Computed values

- alpha-quartz silicon(IV) oxide (P3$_2$21), vanadium on the silicon site, charge 0, spin 1/2, about C2 symmetry, nucleus: O with 1 Si at 1.62 Å and 1 V at 1.76 Å, 1.76 Å from the atom with the most spin, mean of 2 alike: DD-PBE0 on HSE06 geometries ¹⁷O Fermi contact term 3.18 MHz, axial component of the ¹⁷O hyperfine tensor, (A∥ − A$_{iso}$)/2 -5.56 MHz, quadrupolar coupling constant χ of oxygen-17 -3.50 MHz, local spin population from Voronoi analysis 0.010 electrons
- InGaZnO$_4$ (indium gallium zinc oxide) (P2/m), silicon on the gallium site adjacent to an indium-site vacancy, row-ordered Ga/Zn, charge state -2, C1 symmetry: RPBE at r2SCAN's lattice ⟨d(Si–O)⟩ over 4 O neighbors of the defect Si 1.660 Å
- the reaction N2H4* → 2 NH2* on Ru(0001) precovered with 0.6 cymene per nm², 1.59 nm² cell, cymene: p-cymene: r2SCAN+rVV10//rev-vdW-DF2 (remark: the same calculation in rev-vdW-DF2 missed its lab check on clean surfaces' barriers) reaction barrier measured from the adsorbed reactant 0.40 eV, E$_a$,rev (from separately adsorbed products) 2.29 eV